First-principles data

r2SCAN meta-GGA run on Ti4Co3Pd (space group R-3m), neutral Co-on-Pd antisite, 32-atom cell, from the pure elements finished: E_f = -0.15 eV